According to r²SCAN, Mg8Pt2Sn [C2/m] has a ρλ figure of merit along the worst transport axis of 20.1 ×10⁻¹⁶ Ω m².
According to r²SCAN, the 119Sn Mössbauer spectrum of InSn₂ [C2/m] has an isomer shift at Sn nuclei (CaSnO₃ or SnO₂ standard) of 2.90 mm/s, a quadrupolar splitting for Sn of 0.23 mm/s, an EFG V_zz (Sn) of -2.48 ×10²¹ V/m² and an EFG asymmetry (Sn) of 0.94.